DFT results

Within PBE0@PBE, the rhombohedral ordered Ge0.25Si0.75(11-20) surface [R3m, No. 160] (slab thickness 3.9 Å, H-passivated) is found to have an ionization energy of 5.81 eV.
A two-dimensional structure of monoclinic SSeW [C2/m, No. 12] (1-layer) was studied in HSE06@PBE, where its ionization energy equals 5.55 eV.
The (010) surface of LiCoF4 [P21/c] (4.8 Å film) was studied in GGA-PBE (remark: not the ground state), where its ionization energy equals 7.81 eV.
Within GGA-PBE, a two-dimensional structure of Br3Cl3CrV (remark: doubtful) is found to have an ionization energy of 5.69 eV.
Within HSEsol, the (10-10) surface of NiAs-type MgTe [P63/mmc] (14.7 Å film) is found to have an ionization energy of 6.17 eV.
Within RPBE, the orthorhombic scandium gallium aluminum nitride ScGaAlN3(010) surface [Imm2, No. 44] (6.5 Å thick) is found to have an ionization energy of 4.29 eV.
the wurtzite InP(10-10) surface (10.7 Å thick) was studied in DFT-LDA, where its ionization energy equals 5.28 eV. In the lab, InP (F-43m) shows an ionisation energy of 5.7 eV (photoemission threshold).
Within DFT-LDA, the monoclinic indium gallium aluminum nitride InGaAl2N4(010) surface [Cm, No. 8] (4.9 Å thick) is found to have an ionization energy of 5.53 eV.
the trigonal cadmium mercury beryllium telluride CdHgBeTe3(11-20) surface [P3m1, No. 156] (8.9 Å thick) was studied in HSE06@PBE, where its ionization energy equals 5.61 eV.
Within revPBE+D3(BJ), the (100) surface of LaSH [P4/nmm] (4.1 Å film) is found to have an ionization energy of 5.16 eV.
the orthorhombic strontium zirconium oxide SrZrO3(001) surface [Pnma, No. 62] (11.5 Å thick) was studied in r²SCAN+rVV10, where its ionization energy equals 6.07 eV.
Within PBE+D3(BJ), a sheet of In2TeSe [R3m] (1 layer) (remark: doubtful) is found to have an ionization energy of 5.29 eV.